Simulation summary

Within r²SCAN+U+rVV10, Na2CuMnBr6 (P1) is found to have a volume of 28 Å³ per atom.

Within r²SCAN+U, BaSr2CrO5 (I4/mcm) is found to have a volume of 15 Å³ per atom.